| Formula | Symmetry | Theory | Result |
|---|---|---|---|
| CoMg2 | No. 140 | r²SCAN | average Bader volume per Mg atom 8.4 Å^3; average Bader volume per Co atom 34.8 Å^3 |
| RaMn(SO4)2 | C2/m | r2SCAN+U | theoretical energy gap 4.7 eV |
| GaIn2Mg7 | No. 156 | r²SCAN | interband imaginary permittivity ε″ at 0.5 eV 47; interband imaginary permittivity ε″ at 0.75 eV 18; interband imaginary permittivity ε″ at 1 eV 12; interband imaginary permittivity ε″ at 1.25 eV 11; interband imaginary permittivity ε″ at 1.5 eV 11; interband imaginary permittivity ε″ at 2 eV 66 |
| PdNiSc2 | No. 123 | r²SCAN | real part ε_1 of the complex permittivity for 633 nm light -1.9; imaginary permittivity ε″ at 633 nm 8.1 |
| C6H16N2O6 | No. 4 | HSE06 | theoretical lowest direct bandgap 5.52 eV; bandgap calculated with spin–orbit coupling (SOC) 5.48 eV |
| Ga3CuMg3 | No. 12 | r²SCAN | main component V_zz of the EFG tensor at Cu 2.51 ×10²¹ V/m²; EFG asymmetry parameter η at the Cu site 0.47; absolute value of eQV_zz/h at the copper nucleus 13.4 MHz; highest Cu NQR frequency 6.93 MHz |
| In2Y2Ca | No. 127 | r²SCAN | saturation magnetisation μ_0M_s 0.083 T; spin polarization at E_F 1 % |
| CuBi2O4 | No. 139 | r²SCAN | B/G 2.64; longitudinal sound velocity v_L 4.84 km/s; shear wave velocity 2.43 km/s; mean sound velocity v_m 2.73 km/s; θ_Debye 339 K; minimum lattice thermal conductivity 0.94 W/(m·K) |
| Mn5CaP3 | No. 63 | r²SCAN | 3d orbital population per Mn atom (occupied states) 5.8; occupied Mn 3d band center relative to the Fermi level -2.85 eV; 3p orbital population per P atom (occupied states) 4.2; occupied P 3p band center relative to the Fermi level -4.53 eV |
| Fr2CeCuCl6 | Fm-3m | HSE06 | largest absolute integrated magnetization in any Ce atomic sphere 0.98 μB |
| Ti2SbSe2 | No. 166 | r2SCAN+rVV10 | E_form -0.9 eV atom⁻¹ |
| ThY3K4S8 | No. 166 | r2SCAN+rVV10 | average Bader volume per K atom 20.5 Å^3; average Bader volume per Y atom 14.9 Å^3; average Bader volume per Th atom 21.4 Å^3; average Bader volume per S atom 33.0 Å^3 |